PBE+D3(BJ) predicts that Pt2Te3 (R-3m) (uniaxial strain ε = +2.4% along [0001]) has a lattice constant a of 3.998 Å, a lattice constant c of 51.16 Å, a density of 10.87 g/cm³, a mean distance to the nearest neighbour of 2.663 Å, a shortest distance from Pt to its first shell of neighbours of 2.618 Å and a longest distance from Pt to its first shell of neighbours of 2.734 Å. In the lab, unstrained Pt2Te3 (rhombohedral, R-3m) shows a = 4.003, c = 50.89 Å (hexagonal axes).

r2SCAN+rVV10 predicts that MgMnS2 (P-4m2) has a mean electron effective mass of 1.37 electron masses.

PBE+D3(BJ) gives Ga4Te2SeS (P3m1) a shear modulus (Hill average) of 17.79 GPa, a Young's modulus (Hill average) of 44.62 GPa, an elastic constant C11 of 81.91 GPa, an elastic constant C12 of 21.24 GPa and an elastic constant C13 of 14.32 GPa.

DFT (PBE) gives BaSrHf2O6 (Pmm2) (+3.6% axial strain along [001] at fixed cross-section) a uniaxial stress, positive in tension of 7.936 GPa.